Computed values

Task: estimate the DD-RSH-CAM result for GaAl3P4 in Pmm2 (+0.75% biaxial strain in the (100) plane).
Answer: computed direct band gap 2.319 eV

Q: What does SCAN+rVV10 give for Pt4VSi5 in P3m1 (under biaxial strain of +0.8% in the (0001) plane)?
A: The volume per atom is 15.8 Å³/atom.

Task: estimate the PBEsol result for FeNi2Nb in P4/mmm.
Answer: density 8.874 g/cm^3, mean distance to the closest neighbouring atom 2.455 Å, a-axis lattice constant 3.146 Å, c lattice constant 5.032 Å and average distance from the Ni site to its 14 nearest neighbors 2.719 Å

Q: What does WC give for ZnGeO3 in Amm2?
A: The formation energy per atom is -1.54 eV atom⁻¹.

Task: estimate the r2SCAN result for Cd2Sn5S7 in R3m (remark: doubtful: the gap is so narrow that the bands may be crossed or inverted).
Answer: computed direct band gap 0.619 eV

Q: What does r2SCAN give for Al2RuTi in F-43m (under biaxial strain of +0.75% in the (111) plane)?
A: The hole effective mass (harmonic mean over directions) is 0.584 m₀, the E(ε) − E(0) is 1.708 meV atom⁻¹ and the mean biaxial stress (tension positive) is 2.792 GPa.

Task: estimate the r2SCAN result for Au3Cu in P21/m.
Answer: formation energy per atom -0.02 eV atom⁻¹
In experiments on Au3Cu (phase not stated), the formation enthalpy is -0.0417 eV/atom (298 K).

Q: What does r2SCAN give for ordered Hf2CoAs0.75P0.25 in Cm?
A: The density is 11.87 g/cm^3, the mean distance to the closest neighbouring atom is 2.494 Å, the a-axis lattice constant is 10.48 Å, the cell parameter along the b axis is 7.258 Å, the c lattice constant is 7.604 Å and the conventional-cell β is 111.8 deg.